Computed values

TiAl2 in Cmmm, No. 65, (100) plane strained biaxially by -3% by PET-MAD-S 1.6 (machine-learned potential) (remark: without LO-TO splitting) -> top optical phonon 384 cm⁻¹
RbAsTe2 in R3m, No. 160 by HSE12s -> calculated smallest direct gap 1.644 eV
CoNi2Ag in R-3m, No. 166 by PBEsol -> net moment 0.7 μB per atom
LiHgBr3 in C2/m, No. 12, (001) plane strained biaxially by -1% by HSE06+D3(BJ) (remark: without LO-TO splitting) -> top optical phonon 295 cm⁻¹
Ta3MoSi2 in Cmmm by r²SCAN (remark: without LO-TO splitting) -> top optical phonon 356 cm⁻¹
RhPdO2 in R-3m, No. 166, under uniaxial strain of -1% in the [11-20] direction by PET-OMat-S (machine-learned potential) -> energy relative to the unstrained cell 0.506 meV/atom, uniaxial stress, positive in tension -1.289 GPa
Mg2PtZn in P4/mmm by r2SCAN+SOC -> density of states within about 0.2 eV of the Fermi level 0.290 states/eV per atom
In2GaSb3 in Cmc2_1, No. 36 by HSE06 -> calculated band gap 0.3 eV
CoPdAu2In in P3m1, No. 156 by PET-OMat-S (machine-learned potential) (remark: not the ground state) -> bulk modulus 106 GPa
InBi2O4Br in P4/mmm by MACE-MPA-0 (machine-learned potential) -> energy of formation -1.5 eV per atom
Fe2AlSi in P4/mmm, No. 123, (100) plane strained biaxially by -1.2% by HSE06 (remark: without LO-TO splitting) -> top optical phonon 427 cm⁻¹
InGa2AlP2As2 in Cm by PBEsol -> volume 23 Å³ per atom
Au2ZnSnS4 in I-42m by PBEsol -> energy of formation -0.3 eV per atom
Ge7S2SeTe4 in R3m, No. 160 by PET-MAD-S 1.6 (machine-learned potential) -> volume 25 Å³ per atom
Hg4Mg2SeTe5 in Cm, No. 8 by SevenNet-l3i5 (machine-learned potential) -> volume 35 Å³ per atom
ZnS in I4/m by HSE06 (remark: doubtful: it includes the strain energy of another functional's geometry) -> energy of formation -0.8 eV per atom [expt.: ZnS (cubic, F-43m): formation enthalpy = -205.2 kJ/mol (298 K)]
ordered GaAs0.25Sb0.75 in Amm2, No. 38 by optB86b-vdW -> volume 28 Å³ per atom
MgCd3S2Se2 in R3m, No. 160, at 4.5 GPa by vdW-DF3-opt1 -> calculated smallest direct gap 0.826 eV
ZrSnO4 in Cmmm, No. 65 by r²SCAN -> lattice constant a 6.804 Å, lattice constant b 6.872 Å, lattice constant c 3.223 Å, density 6.037 g/cm³, mean distance to the nearest neighbour 2.077 Å
Mo3Ag in Pm-3n, No. 223 by PBEsol -> volume 15 Å³ per atom
Cs2ZnO2 in Ibam, No. 72 by r²SCAN -> static permittivity 14
ordered Hg0.2Zn0.8Te in R3m, No. 160, under uniaxial strain of -1.5% in the [1-100] direction by r²SCAN -> lowest optical phonon at the zone centre (negative if imaginary) 20.48 cm⁻¹
Y3InO in Pm-3m, No. 221 by r²SCAN -> lowest optical phonon at the zone centre (negative if imaginary) 113.5 cm⁻¹
Li2CdSiSe4 in I-4, No. 82 by HSE06 -> lowest optical phonon at the zone centre (negative if imaginary) 60.82 cm⁻¹